{"compound": "monoclinic InGaZnO4 (IGZO)", "space_group": "P2/m, #10", "system": "In vacancy (VIn), Ga and Zn ordered in rows, charge -1, spin 1, on the In site with 6 O at a mean 2.19 Å, about C2h symmetry, nucleus: O with 1 Zn at 2.02 Å and 2 In at 2.23 Å, with the most spin, mean of 2 alike", "method": "DFT-HSE06", "remark": "this charge is never the stable one", "isotropic hyperfine parameter a for ¹⁷O [MHz]": -25.3, "axial component of the ¹⁷O hyperfine tensor, (A∥ − A_iso)/2 [MHz]": -66.5, "eQV_zz/h at the ¹⁷O nucleus [MHz]": -14.6, "EFG asymmetry parameter η": 0.02, "net spin within the atom's Voronoi cell [electrons]": 0.926, "net s-electron spin within the atom's projector augmented-wave sphere [electrons]": 0.013}